Calculated properties

BaGa2Si2 [P-3m1, #164]; DFT (LDA); near-Fermi-level density of states (DOS, window half-width ≈ 0.2 eV): 0.270 states/eV per atom